Simulation summary

[r2SCAN] Ga4Fe3Si (P-1, #2), (10-1)-oriented surface: E_vac − E_F = 4.40 eV
[r2SCAN] LaNiSi2 (Cmcm), (131) surface, no spin: E_vac − E_F = 3.47 eV
[r2SCAN] Bi2Ce3S (Immm, #71), (101)-oriented surface: E_vac − E_F = 3.32 eV
[r2SCAN] Sc5TlGa2 (I4/mcm), (102) surface: E_vac − E_F = 3.83 eV
[r2SCAN] Rh2CeAs2 (P4/nmm, #129), (112)-oriented surface: E_vac − E_F = 4.00 eV
[r2SCAN] α2-GaTi3, (0001)-oriented surface: E_vac − E_F = 4.24 eV
[r2SCAN] Zr5Sn3Se (P63/mcm), (10-11) surface: E_vac − E_F = 3.78 eV
[r2SCAN] LaPtSi2 (Cmcm), (111) surface: E_vac − E_F = 3.97 eV
[r2SCAN] Li2BaPt3 (P6/mmm), (0001) surface: E_vac − E_F = 2.08 eV
[r2SCAN] CdSc2O (R-3m, #166), (10-11)-oriented surface: E_vac − E_F = 3.49 eV
[r²SCAN+rVV10] MgAu2Ga (P63/mmc), (10-11) surface: E_vac − E_F = 4.03 eV
[r²SCAN+rVV10] InHf2 (I4/mcm, #140), (101)-oriented surface: E_vac − E_F = 4.07 eV
[r2SCAN] SrSc2Pt3 (P4/mmm), (001) surface: E_vac − E_F = 2.21 eV
[PBEsol] Mg3RhSn (Cmcm), (130) surface: E_vac − E_F = 3.87 eV
[r2SCAN] Ni3Gd (R-3m, #166), (01-12)-oriented surface: E_vac − E_F = 3.64 eV
[r2SCAN] Al3Pd (P21/m, #11), (12-1)-oriented surface: E_vac − E_F = 4.31 eV
[r2SCAN] MgNiIn4 (I4/mcm), (103) surface, no spin: E_vac − E_F = 4.05 eV
[r2SCAN] Sb3Te2 (P-3m1, #164), (0001)-oriented surface: E_vac − E_F = 4.34 eV
[r2SCAN] Hf3Nb2Ga3 (P63/mcm), (21-31) surface: E_vac − E_F = 4.13 eV
[r2SCAN] Nb2W3Mo2 (R-3m), (10-17) surface: E_vac − E_F = 4.59 eV
[r2SCAN] Co2CaGe2 (I4/mmm, #139), (001)-oriented surface: E_vac − E_F = 1.92 eV
[r2SCAN] AuMg2Gd (Cmcm, #63), (112)-oriented surface: E_vac − E_F = 3.69 eV
[r2SCAN] MgIr4B4 (P42/n), (100) surface: E_vac − E_F = 4.52 eV
[r2SCAN] Zr3Hf6N (Cmc21, #36), (010)-oriented surface: E_vac − E_F = 3.70 eV
[r²SCAN+rVV10] IrScLa (P4/nmm, #129), (103)-oriented surface: E_vac − E_F = 3.05 eV
[r2SCAN] Ni5BaB2 (Immm, #71), (103)-oriented surface, non-spin-polarized: E_vac − E_F = 3.08 eV
[PBEsol] FeSi-type CrGe, (100)-oriented surface: E_vac − E_F = 4.35 eV
[r2SCAN] Nb2Mn3Al (P63/mmc), (10-12) surface: E_vac − E_F = 4.01 eV
[r2SCAN] LaCo2GeC (Cmcm), (110) surface: E_vac − E_F = 2.59 eV
[r2SCAN] MnCo4S8 (C2/m, #12), (20-1)-oriented surface: E_vac − E_F = 4.93 eV
[LDA] hexagonal NbB2, (10-11)-oriented surface: E_vac − E_F = 4.68 eV; vs experimental value: NbB2 (P6/mmm): work function 4.07 eV (298 K)
[r2SCAN] Al2CoFe4 (R-3m, #166), (0001)-oriented surface: E_vac − E_F = 4.25 eV